ordered In0.75Al0.25P (space group P-4m2), neutral interstitial O (O(i)), supercell size: 32 atoms, reference: pure elements | LDA (remark: doubtful: it includes the strain energy of another functional's geometry) | formation energy E_f: -2.62 eV
Mg3SbBi (space group P3m1), neutral Bi self-interstitial (Bi(i)), (0001) biaxial strain ε = -0.8%, 45-atom cell, relative to the pure elements | PBE (remark: doubtful: it includes the strain energy of another functional's geometry) | formation energy E_f: 2.07 eV
high-temperature tetragonal niobium oxide phosphate, neutral missing P atom (v(P)), supercell size: 28 atoms, reference: pure elements | PBE | formation energy E_f: 15.53 eV
Li6Cl5Br (space group P2/m), neutral missing Li atom (v(Li)) (site 4 of 4), supercell size: 24 atoms, reference: pure elements | SevenNet-l3i5 (machine-learned potential) | formation energy E_f: 3.91 eV